First-principles data

## Be2Zn3SSe4 (space group Imm2)
DFT-HSE06 results
theoretical band gap: 3.4 eV

## trigonal Ni3Pd4Co (space group P3m1)
DFT-PBEsol results
net magnetic moment: 0.6 μB per atom

## tetragonal VO(001) slab (space group P4/nmm), film thickness 13.4 Å
DFT-PBEsol results
density of states within about 0.2 eV of the Fermi level: 0.875 states/eV per atom
spin polarisation near the Fermi level: 26.11 %

## MnFe2Ni3 (space group Amm2), (110) surface, 3.7 Å film
PBEsol+DMFT results
theoretical band gap: 0.0 eV

## hexagonal Mo3NbS4Se4 (space group P-6m2), neutral point defect S_Se (next to 3 Mo), vs. pure elements, 36 atoms/cell
PET-MAD-S 1.6 (machine-learned potential) results
remark: doubtful: it includes the strain energy of another functional's geometry
formation energy: -0.4 eV

## trigonal In6Cu3Co(11-20) slab (space group P3m1), film thickness 4.5 Å
DFT-PBEsol results
work function: 4.3 eV

## Zr2TaGe2 (space group P4/mbm), (100) surface, 3.5 Å film
WC results
work function: 4.0 eV

## 1T'-WTe2 (space group P21/m)
HSE06+D3(BJ) results
theoretical band gap: 0.0 eV
expt.: WTe2 (1T', 6-layer polytype): band gap = 0.06 eV (quantum spin Hall monolayer on bilayer graphene/6H-SiC, scanning tunneling spectroscopy)

## hexagonal RuI3 (space group P63/mcm), point defect Mn_Ru, 1-in-6 replacement
GAM results
remark: doubtful: it includes the strain energy of another functional's geometry
substitution energy: -1.5 eV

## monoclinic V2Ta16N9 (space group C2/m), intermediate pair
optB88-vdW results
density of states within about 0.4 eV of the Fermi level: 0.435 states/eV per atom

## monoclinic In2Au3Pd(001) slab (space group C2/m), film thickness 8.9 Å
DFT-r2SCAN results
remark: doubtful
density of states within about 0.2 eV of the Fermi level: 0.318 states/eV per atom

## rhombohedral Ga4PtRu3 (space group R-3m), neutral point defect V_Pt, vs. pure elements, 32 atoms/cell
DFT-HSE06 results
remark: doubtful: it includes the strain energy of another functional's geometry
formation energy: 2.7 eV

## rhombohedral In6Cu7(10-11) slab (space group R-3m), film thickness 13.3 Å
DFT-HSE06 results
remark: doubtful: it includes the strain energy of another functional's geometry
surface energy: 0.6 J/m²

## monoclinic Mo2TiZr3N6 (space group C2/m)
HSE03 results
theoretical band gap: 0.0 eV

## monoclinic AlAu6Pd2(110) slab (space group C2/m), film thickness 11.6 Å
DFT-PBEsol results
work function: 4.9 eV

## monoclinic Ge2PtSe2Te2 (space group C2/m), 2D sheet, 2 ML
r2SCAN+D3(BJ) results
theoretical band gap: 0.6 eV